an isolated slab with 5 metal-atom layers built from bulk ferroelectric Pca21 ZrO2 in the (111) orientation (polarization along c, 2 OH⁻ adsorbed on the positive surface and 2 H⁺ on the negative surface per 46 Å² cell) was studied in r²SCAN+rVV10 (remark: not checked against measurements; sensitive to the arrangement of H; the k-mesh can miss a band edge), where its electron affinity (from the bulk band edge, polarization's positive face) equals 1.38 eV and its electron affinity (from the bulk band edge, polarization's negative face) equals 1.36 eV.
Within r²SCAN+rVV10, an isolated slab with 6 metal-atom layers built from bulk antipolar Pbca HfO2 in the (100) orientation (hkl in the 10.0 × 5.2 × 5.0 Å cell setting, NH-for-O substitution at 2 per 26 Å² on each face) (remark: not checked against measurements; sensitive to the arrangement of H; the k-mesh can miss a band edge) is found to have an electron affinity (from the bulk band edge, mean of both faces) of 1.42 eV.
an isolated slab with 5 metal-atom layers built from bulk antipolar Pbca Hf0.5Zr0.5O2 in the (211) orientation (indices defined for lattice constants 10.0, 5.2, 5.1 Å, hafnium and zirconium occupying alternate planes, nothing adsorbed) was studied in one-shot HSE06 on r²SCAN+rVV10 orbitals and geometries (remark: not checked against measurements; the k-mesh can miss a band edge), where its electron affinity (from the bulk band edge, face with the higher vacuum level) equals 2.57 eV and its electron affinity (from the bulk band edge, face with the lower vacuum level) equals 2.52 eV.